DFT results

DFT (r2SCAN) gives lutetium metaphosphate (Cc, #9) an O 2p orbital occupancy per atom of 5.0 and an O 2p-band center vs. VBM (occupied states) of -2.89 eV. DFT (r2SCAN) predicts that Sr2CuZn3 (Fmmm, #69) has a Cu 3d orbital occupancy per atom of 9.9, a copper 3d band centre (filled states only, Fermi level at zero) of -2.91 eV, a Zn 3d orbital occupancy per atom of 10 and a zinc 3d band centre (filled states only, Fermi level at zero) of -7.41 eV. DFT (r2SCAN) gives LaIrSn2 (Cmcm, #63) a Sn 5s orbital occupancy per atom of 1.3, a tin 5s band centre (filled states only, Fermi level at zero) of -7.87 eV, a Sn 5p orbital occupancy per atom of 2.7 and a tin 5p band centre (filled states only, Fermi level at zero) of -3.06 eV. r²SCAN+U gives PbCoHBP2O9 (P-1) a H 1s orbital occupancy per atom of 0.3, a H 1s-band center vs. VBM (occupied states) of -7.35 eV, a B 2p orbital occupancy per atom of 1.1, a B 2p-band center vs. VBM (occupied states) of -7.37 eV, a P 3p orbital occupancy per atom of 1.1 and a P 3p-band center vs. VBM (occupied states) of -6.08 eV. DFT (r2SCAN) predicts that Ca2Rh5GaSi2 (P4/mbm) has a Si 3p orbital occupancy per atom of 2.8 and a silicon 3p band centre (filled states only, Fermi level at zero) of -4.33 eV. DFT (r2SCAN) predicts that La3Zn2Al3 (Cmcm) has a La 5d orbital occupancy per atom of 2.3, a lanthanum 5d band centre (filled states only, Fermi level at zero) of -1.85 eV, a La 4f orbital occupancy per atom of 0.1, a lanthanum 4f band centre (filled states only, Fermi level at zero) of -1.18 eV, a Zn 3d orbital occupancy per atom of 9.9 and a zinc 3d band centre (filled states only, Fermi level at zero) of -7.28 eV. DFT (r2SCAN) predicts that TiRhPtIn (I-4m2, #119) has a Ti 3d orbital occupancy per atom of 2.8, a titanium 3d band centre (filled states only, Fermi level at zero) of -2.66 eV, a Rh 4d orbital occupancy per atom of 8.4, a rhodium 4d band centre (filled states only, Fermi level at zero) of -2.96 eV, a Pt 5d orbital occupancy per atom of 8.9 and a platinum 5d band centre (filled states only, Fermi level at zero) of -4.24 eV. DFT (r2SCAN) predicts that Sc2MgRh4Al (P4/mmm, #123) has a Sc 3d orbital occupancy per atom of 1.8, a scandium 3d band centre (filled states only, Fermi level at zero) of -2.57 eV, a Rh 4d orbital occupancy per atom of 8.5, a rhodium 4d band centre (filled states only, Fermi level at zero) of -2.44 eV, an Al 3p orbital occupancy per atom of 2.2 and an aluminum 3p band centre (filled states only, Fermi level at zero) of -3.31 eV. DFT (r2SCAN) predicts that ScIrPtZn (Pmmm, #47) has a Sc 3d orbital occupancy per atom of 2.0, a scandium 3d band centre (filled states only, Fermi level at zero) of -3.34 eV, an Ir 5d orbital occupancy per atom of 8.3, an iridium 5d band centre (filled states only, Fermi level at zero) of -2.73 eV, a Pt 5d orbital occupancy per atom of 9.1 and a platinum 5d band centre (filled states only, Fermi level at zero) of -3.86 eV. r²SCAN+U+rVV10 gives K3Na3VCl8 (R-3m, #166) a K 3p orbital occupancy per atom of 6.0, a K 3p-band center vs. VBM (occupied states) of -13.36 eV, a V 3d orbital occupancy per atom of 3.6, a V 3d-band center vs. VBM (occupied states) of -0.73 eV, a Cl 3p orbital occupancy per atom of 5.7 and a Cl 3p-band center vs. VBM (occupied states) of -3.22 eV. r²SCAN+rVV10 gives TlAg2GaTe4 (I-4) a Tl 6s orbital occupancy per atom of 1.4, a Tl 6s-band center vs. VBM (occupied states) of -6.78 eV, a Tl 6p orbital occupancy per atom of 1.6, an Ag 4d orbital occupancy per atom of 9.9, an Ag 4d-band center vs. VBM (occupied states) of -3.97 eV and a Ga 4s orbital occupancy per atom of 1.2. r²SCAN+U gives KGaUBr6 (P-31c, #163) a K 3p orbital occupancy per atom of 6.0, a K 3p-band center vs. VBM (occupied states) of -12.99 eV, a Ga 4s orbital occupancy per atom of 2.0, a Ga 4s-band center vs. VBM (occupied states) of -2.75 eV, a Ga 4p orbital occupancy per atom of 0.9 and a U 6d orbital occupancy per atom of 2.2.